DFT results

Tb2CoOs3 in R-3m by DFT (r2SCAN) -> formation energy -0.30 eV per atom
ordered CdGeAs0.5P1.5 in C2 by DFT (r2SCAN) -> formation energy -0.16 eV per atom
Ni2InGe in P2_1/m by DFT (r2SCAN) -> formation energy -0.20 eV per atom
Cu2CdSiTeS3 in Cm by r2SCAN+rVV10 -> formation energy -0.50 eV per atom
RhNbO4 in C2/m by DFT (r2SCAN) -> formation energy -2.03 eV per atom
As2Te in P-3m1 by r2SCAN+D4 -> formation energy 0.05 eV per atom
LiFeMoO4Cl in P21/m by r2SCAN+U -> formation energy -1.91 eV per atom
Mg2Co3O8 in C2/m by DFT (r2SCAN) -> formation energy -1.69 eV per atom
YAlN2 in Pmc21 by hybrid DFT (HSE06) -> formation energy -1.43 eV per atom
K2PdAs2 in Cmcm by r2SCAN+rVV10 -> formation energy -0.61 eV per atom
InAlO3 in P6_3/mmc by hybrid DFT (HSE06) -> formation energy -2.36 eV per atom
X2-Lu2SiO5 by DFT (r2SCAN) -> formation energy -3.62 eV per atom
Rb3MgH5 in I4/mcm by r2SCAN+rVV10 -> formation energy -0.32 eV per atom
Na2Sr2Cd15 in R-3m by DFT (r2SCAN) -> formation energy -0.20 eV per atom
Bi4GaTe7 in P-3m1 by r2SCAN+rVV10 -> formation energy -0.24 eV per atom
Sc2GeTe4 in R-3m by DFT (r2SCAN) -> formation energy -0.97 eV per atom